Crystal & Symmetry & System & Functional & Remark & Result \\
\hline
OH-terminated α-cristobalite SiO2(101) with 4.9 OH nm⁻² as single silanols & - & reaction Sn-O-H* + Zr(NMe2)4 → Sn-O-Zr(NMe2)3* + HNMe2 (next cycle's ligand exchange; following O-H* + SnCl4 → O-SnCl3* + HCl and then O-SnCl3* + H2O → O-SnCl2(OH)* + HCl and then O-SnCl2(OH)* + H2O → O-SnCl(OH)2* + HCl and then O-SnCl(OH)2* + H2O → O-Sn(OH)3* + HCl; the grafted Sn is bonded to one O and one OH of the surface), 1.63 nm² cell & RPBE//r2SCAN+rVV10 & not checked against measurements; the starting surface has a lower form & reactant adsorption energy (negative if bound) -0.37 eV; energy of the separated products relative to the separated reactants -0.76 eV; reaction energy ΔE from non-interacting reactants to adsorbed products, desorption not included -1.35 eV; gaseous product desorption energy 0.59 eV \\
vacant O site near the interface of orthorhombic-phase HfO2(100) on amorphous SiO2 & - & 2.1 Å into the amorphous SiO2 from interface 2, at a site bonded to 2 Si & hybrid DFT (HSE06) & one site in one model & net spin moment, q = 0 0.00 μB; shortest Si···Si separation across the vacancy, charge state 0 2.40 Å \\
AlP:C (F-43m, N_C = 7.6×10²⁰ cm⁻³, 3.12% of P sites) & - & periodic array of neutral dopants, at the undoped r2SCAN lattice & DFT (r2SCAN) & the same calculation in HSE06 missed its lab check & Δm*_opt/m*_opt due to SOC (undoped host, rigid bands, same p) 5 % \\
the reaction CH2CHCH2* → CH2CHCH* + H* on Si-terminated MnP-type RhSi(011) (axes b < a < c) precovered with 10.1 Si per nm² & - & 1.58 nm² cell & RPBE//rev-vdW-DF2 & the surface itself rearranges; an adsorbed state may be short-lived; the search may have missed a lower arrangement of the layer & forward activation barrier from the adsorbed reactant 1.82 eV \\
vacant oxygen site near the boundary between amorphous Al2O3 and the (-201) face of β-phase Ga2O3 & - & 1.4 Å into the amorphous Al2O3 from interface 1 & hybrid DFT (HSE06) & one site in one model; a metastable level; this method missed its lab check & ε(+1/0) − E_VBM(β-Ga2O3) 3.50 eV \\
InGaZnO4 & No. 10 & In vacancy next to substitutional Mg on the Zn site, with its cations ordered, on the In site with 6 O neighbours at a mean 2.19 Å, net spin 1 μB at charge -2 and 0 μB at charge -3 & HISS + one-dimensional multiphonon theory with HSE06 coupling & the same atoms are lower as another defect; the pair isn't bound at some charges; from an extrapolated curve; other routes probably dominate; such values missed their lab check badly, and real capture can be far faster & direct multiphonon hole capture cross-section at 300 K, charge state -3 7e-16 cm² \\
SiC & No. 186 & Cu_Si at the C-core 90° Shockley partial in the basal plane, 4H polytype, Burgers vector 1/3⟨1-100⟩, line along ⟨11-20⟩, glide plane (0001), core structure: glide set, with the single-period reconstruction, one defect per 12.3 Å of line & DFT (r2SCAN) & - & dNN(Cu) at the dislocation core, q = 0 1.93 Å; Löwdin charge on Cu at the dislocation core in charge state 0 1.01 e; Hirshfeld magnetic moment of Cu at the dislocation core in charge state 0 0.06 μB; distance of the lowest-energy site from the dislocation core centre, charge state 0 2.1 Å; excess Voronoi volume of its most stable site in the clean dislocation core, for charge state 0 2.1 % \\
otherwise uncovered (11-20) surface of GaN & - & reaction N2H4(g) + C2H5* → N2H3* + C2H6(g) (exchange with a surface group; the molecule's H atom bonds to the surface group's C atom, and the rest of the molecule stays on the surface) at a surface Ga atom, a neighbouring N bears H, 1.14 nm² cell & ωB97M-V//r2SCAN+rVV10 & not checked against measurements & Ea (relative to the adsorbed state) 1.90 eV; energy of the transition state above the separated reactants -0.11 eV; reverse barrier from the adsorbed products 0.78 eV \\
TiN & No. 225 & close-packed step with a square microfacet (A-step) on the Ti termination of the (111) surface, unreconstructed, one layer high, from the vicinal (223) surface with terraces 12.0 Å wide, lowest-energy edge termination in PBEsol at midway chemical potentials, whose least coordinated atom is N with 3 neighbours, with 1.3 more N atoms per period than the crystal and its terraces would have & LDA on rescaled PBEsol geometries & the same calculation in r2SCAN+rVV10 missed its lab check; the unreconstructed terrace may be unstable against steps & step formation energy per period at chemical potentials midway between the elemental limits -647 meV; E_step per unit length (μ midway between the pure-element limits) -218.8 meV/Å; step energy per repeat unit under Ti-rich conditions (Δμ_Ti = 0 relative to elemental Ti) 2257 meV; step energy per repeat unit under N-rich conditions (Δμ_N = 0 relative to elemental N) -3551 meV \\
orthorhombic Pmc2₁ MgZnO2 with Al at 2.6×10²¹ cm⁻³ on 12.5% of Mg sites & - & ordered alloy, periodic array of neutral dopants, at the undoped r2SCAN lattice, no spin-orbit coupling & HSE06 on r2SCAN geometries & this method missed its lab check & Burstein–Moss shift ΔEBM (undoped host, rigid bands, same electron concentration) 1.617 eV; optical mass for the same number of electrons added to the frozen bands of the undoped host 0.575 m0; unscreened free-carrier plasma energy from rigid filling of the undoped host's conduction bands to the same electron concentration 2.52 eV \\
B4 ZnO & - & Mg interstitial, charge +2 & r2SCAN + T-matrix & not checked against measurements; the defect's scattering is probably a little low; a charged defect's resonance can depend on the cell's size; rough, as an atom is too loosely held to be harmonic & lowest frequency of resonant phonon scattering, identified from phase shifts, sharp or broad 0.26 THz \\
dimerized Si(100)-(2×1) with one terminal Si-Cl bond per dimer atom & - & etch step (*Si)2(*SiCl)Si• + Cl2(g) → (*Si)2(*SiCl)SiCl + Cl(g) (the dangling bond taking Cl from Cl2), 1.18 nm² cell & rev-vdW-DF2//r2SCAN+rVV10 & not checked against measurements; a state is metallic, and so sensitive to the k-mesh; the by-product is still bonded; without the halogen atom's spin-orbit coupling & adsorbed product complex energy with respect to the isolated reactants -2.77 eV \\